crystal & symmetry & system & functional & remark & result \\
\hline
Li5SbO5 & C2/m, no. 12 & - & GGA-PBEsol & - & calculated widest gap near the Fermi level 3.078 eV; calculated gap between filled and empty levels 3.078 eV \\
NiRhAs2Se6 & C2, no. 5 & - & GGA-PBE & doubtful: it includes the strain energy of another functional's geometry & energy of mixing from NiAsSe3 and RhAsSe3 in the C2/m structure 12.41 meV/atom \\
(11-20)-oriented GaAlNP surface & P3m1, no. 156 & slab thickness = 7.0 Å & PET-MAD-S 1.6 (machine-learned potential) & - & surface energy 0.47 J/m2 \\
MgZnO2 & P3m1, no. 156 & point defect P_O (next to 3 Mg and 1 Zn), sublattice concentration 1/18 & WC & - & net spin moment of the cell 1 μB; largest spin moment on one atom 0.626 μB \\
(11-20)-oriented HfSiC2 surface & P3m1, no. 156 & slab thickness = 5.0 Å & GGA-PBEsol & - & surface energy 1.96 J/m2 \\
(010)-oriented HfWCo2Si2 surface & Pmc21, no. 26 & slab thickness = 7.1 Å & GGA-PBE & - & mean distance to the nearest neighbour 2.400 Å; distance between the film's outermost nuclei 5.835 Å; shortest distance between two atoms 2.285 Å \\
NaBiS2 & R-3m & (11-20) surface, 6.0 Å film & GGA-PBEsol & - & surface energy 0.70 J/m2 \\
MgAlB4 & Immm & Cd substituting for Al, 1 in 4 & GGA-PBEsol & - & density of states within about 0.4 eV of the Fermi level 0.169 states/eV per atom \\
Ti6CN5 & Cmmm & neutral Ti vacancy (site 4 of 4), 24-atom cell, from the pure elements & WC & doubtful: it includes the strain energy of another functional's geometry & defect formation energy 5.18 eV \\
SnSi4C5 & Cm & neutral C vacancy (site 4 of 5), 30-atom cell & GGA-PBEsol & - & mean outward shift of the defect site's first shell of neighbours -0.005 Å; largest shift of a host atom 0.139 Å \\
Ge2CO2 & I-4m2, no. 119 & - & PBE+D3(BJ) & - & elastic constant C33 41.38 GPa; elastic constant C44 33.00 GPa; Poisson's ratio (Hill average) 0.193 \\
3C-Ag & - & point defect Au_Ag, sublattice concentration 1/27 & rev-vdW-DF2 & doubtful: it includes the strain energy of another functional's geometry & substitution energy -0.20 eV \\